Calculated properties

According to DFT-r2SCAN, a (101)-oriented β-Sn surface (outermost layer Sn, subsurface Sn) has a surface energy of 0.46 J/m2. In experiments on Sn (I41/amd), the mean surface energy is 0.68 J/m² (polycrystal).
At the r2SCAN with HSE06 band edges level, V$_{\mathrm{Li}}$ in Li$_3$DySb$_2$ [P$\bar{3}$m1, No. 164] (site at 0 0 0, multiplicity 1, Wyckoff letter a) (remark: Its formation energy is below zero at every Fermi level, so either the crystal takes up this defect in bulk, or a competing phase that would limit it isn't listed; 4f levels left out) shows a transition level above valence band (0/-1) of 0.01 eV and a transition level below conduction band (0/-1) of 0.12 eV.
According to DFT-r2SCAN, a (101)-oriented Rh$_2$FeSn surface [I4/mmm, No. 139] (outermost layer half a plane of Fe, subsurface Rh) has an outer atoms move out from slab middle (Fe) of -0.25 Å.
At the DD-RSH-CAM level, H$_{\mathrm{i}}$ in chalcopyrite MgGeAs$_2$ shows a transition level above valence band (+1/-1) of 1.24 eV and a transition level below conduction band (+1/-1) of 0.48 eV.
At the DFT-HSE06 level, Nb$_{\mathrm{Hf}}$-H$_{\mathrm{i}}$ in monoclinic HfO$_2$ [P2$_1$/c, No. 14] shows a transition level above valence band (-1/-2) of 5.00 eV and a transition level below conduction band (-1/-2) of 0.69 eV.
At the DFT-r2SCAN level, neutral V$_{\mathrm{Mn}}$ in Ti$_4$Mn$_2$N [Fd$\bar{3}$m, No. 227] (Mn-rich growth conditions) shows a unrelaxed formation energy of 1.96 eV and a change of net moment of -0.7 μB.
According to r2SCAN with HSE06 band edges, N on O's site in Na2Ga2GeO6 [C2/m] (site 4i at 0.25 0 0.31, in the growth that favours it most) has a formation energy with Fermi level in mid gap of 3.00 eV.
At the DFT-r2SCAN level, a (001)-oriented CaSi$_2$B$_2$O$_8$ surface [Pnma, No. 62] (outermost layer Si$_2$O$_2$, subsurface O, from the bulk band edges) shows an electron affinity of 1.40 eV.
According to DFT-HSE06, Sc$_{\mathrm{Zr}}$-Sc$_{\mathrm{Zr}}$ in baddeleyite (ZrO$_2$) (remark: shallow levels aren't counted) has a highest stable charge of 0 e and a lowest stable charge of -2 e.
At the DFT-HSE06 level, a (110)-oriented ordered Cd$_{0.75}$Zn$_{0.25}$S surface [P$\bar{4}$3m, No. 215] (outermost layer CdZnS$_2$, subsurface S, from the bulk band edges) shows an electron affinity of 4.41 eV.
According to DFT-r2SCAN, the (131) surface of TiNb2C3 [C2/m] (ending in TiNb2C3 over TiNb2C3) has a surface energy of 1.65 J/m2.
According to r2SCAN with HSE06 band edges, V$_{\mathrm{Mg}}$ in BaSr$_2$MgSi$_2$O$_8$ [P$\bar{3}$m1, No. 164] has a transition level above valence band (-1/-2) of 1.31 eV and a transition level below conduction band (-1/-2) of 5.35 eV.
At the r2SCAN with HSE06 band edges level, Se on S's site in Sc2Se2S [C2/m] (in the growth that favours it most) shows a formation energy with Fermi level in mid gap of -0.01 eV.
At the r2SCAN with HSE06 band edges level, Li on Zn's site in ZnCN2 [I-42d] (remark: further charges may be stable) shows a transition level above valence band (0/-1) of 1.09 eV and a transition level below conduction band (0/-1) of 3.81 eV.
At the r2SCAN with HSE06 band edges level, interstitial O in Y4Ga2O9 [P21/c] shows a transition level above valence band (+1/0) of 0.89 eV, a transition level below conduction band (+1/0) of 4.45 eV, a transition level above valence band (0/-2) of 2.43 eV and a transition level below conduction band (0/-2) of 2.91 eV.
According to DFT-r2SCAN, a random alloy of Gd0.25La1.75Sn2O7 [Fd-3m] has a formation energy of -2.81 eV/atom.